Calculated properties

With RPBE on r2SCAN geometries, we obtain for vacancy-assisted zinc migration in RhAl (Pm-3m) (substituting for Rh, as a complex with a vacant Rh site) (remark: not checked against measurements) an Eb(solute–vacancy), with Eb > 0 for attraction of 0.13 eV.
With PBEsol on r2SCAN geometries, we obtain for vacancy-assisted germanium migration in NbN (P-6m2) (substituting for Nb, as a complex with a vacant Nb site) (remark: not checked against measurements) an Eb(solute–vacancy), with Eb > 0 for attraction of 0.11 eV.
Calculations on Ca migration by the vacancy mechanism in MoC (P-6m2) (on Mo's site, paired with a vacancy of Mo) with PBEsol on r2SCAN geometries (remark: not checked against measurements; the host rearranges differently round the pair and the lone vacancy) yield an Eb(solute–vacancy), with Eb > 0 for attraction of 1.89 eV.